monoclinic zirconium dioxide, vanadium-for-Zr substitution, charge -1, spin 1, about C1 symmetry, nucleus: Zr with 7 O at 2.08 to 2.27 Å, 3.42 Å from the atom with the most spin by PBEsol on HSE06 geometries (remark: not checked against measurements) => quadrupole coupling eQVzz/h of ⁹¹Zr -17.7 MHz
HfZrO4 (space group Pc), La on Zr's site next to Sc on Hf's site, polar orthorhombic phase, Hf and Zr in alternate (001) planes, charge -1, spin 1/2, about C1 symmetry, nucleus: Zr with 7 O at 2.03 to 2.28 Å, 2.09 Å from the atom with the most spin by hybrid DFT (HSE06) (remark: this charge is never the stable one) => quadrupole coupling eQVzz/h of ⁹¹Zr 38.1 MHz, field-gradient asymmetry η 0.51, net spin on the atom (in its Voronoi cell) -0.016 electrons, net s spin on the atom (in its PAW sphere) -0.003 electrons, net p spin on the atom (in its PAW sphere) -0.001 electrons, net d spin on the atom (in its PAW sphere) -0.012 electrons